Simulation summary

Formula & Case & Functional & Remark & Result \\
\hline
bare bixbyite In2O3(111) & etch step HF(g) → F (on 2 In) + H (on 1 O) (HF splitting its H-F bond, starting over In and O), 1.78 nm² cell & r2SCAN+rVV10 & not checked against measurements & reaction energy (from the separated reactants to the product) -2.16 eV \\
ferroelectric t-PbTiO3(001) (P4mm) between (001)-oriented copper plates with no voltage across them & 17 cation planes thick, ending in PbO, fcc Cu strained to fit the film, abrupt single-domain model & r2SCAN+rVV10 & this method missed its lab check; the electrode is strained by up to 8.7%; a band edge is near the Fermi level in r2SCAN+rVV10, so carriers may spill into the film; includes any change in the interface's bonding & change in the electron barrier on polarization switching (pointing away from the electrode minus toward it) 1.08 eV; change in the electron barrier on polarization switching (pointing away from the electrode minus toward it, scaled to a thick film) 1.32 eV; effective screening length 0.064 Å \\